DFT results

Task: estimate the hybrid DFT (HSE06) result for C$_{6}$H$_{13}$FO$_{5}$ (P2$_{1}$).
Answer: theoretical lowest direct bandgap 7.22 eV and theoretical E$_{g}$ (with SOC) 7.21 eV